Simulation summary

Formula  Case  Functional  Remark  Reaction energy before product desorption, relative to the separated reactants [eV]  ΔE_rxn (separated reactants → separated products) [eV]  E_des of the gaseous product [eV]
hydroxylated wurtzite ZnO(0001), with 5.6 bridging OH per nm²  reaction O-H* + HfCp(NMe2)3 → O-Hf(C5H5)(NMe2)2* + HNMe2 (HfCp(NMe2)3 = (cyclopentadienyl)tris(dimethylamido)hafnium), 1.08 nm² cell  r2SCAN+rVV10  not checked against measurements; other bonds change too; the polar slab has an unscreened field  -2.72  -2.41  0.30